| Crystal | Space group | Case | Functional | Bond angle C-N-Si [degrees] |
|---|---|---|---|---|
| α-quartz SiO2 | P3221 | C on Si's site next to N on O's site, charge 0, C1 symmetry, atom: the defect's N, with 1 C and 1 Si as neighbours | DFT (r2SCAN) | 136 |